ordered BeCd0.5Zn0.5Se2 (P3m1, no. 156) | DFT (PBEsol) | stiffness matrix element C13: 38.91 GPa | stiffness matrix element C33: 150.4 GPa | stiffness matrix element C44: 22.85 GPa | νH: 0.306 | aggregate compressional wave velocity VP: 4.500 km/s | polycrystalline transverse sound velocity: 2.380 km/s
ScMnPb (P63/mmc) | r2SCAN meta-GGA | stiffness matrix element C13: 28.65 GPa | stiffness matrix element C33: 107.1 GPa | stiffness matrix element C44: 41.42 GPa | maximum zone-centre vibrational frequency of the computational cell: 198.2 cm⁻¹ | highest spin moment of any atom: 3.966 μB | enthalpy of mixing ΔH_mix from the P63/mmc end members Sc2Pb and Mn2Pb: -128.0 meV/atom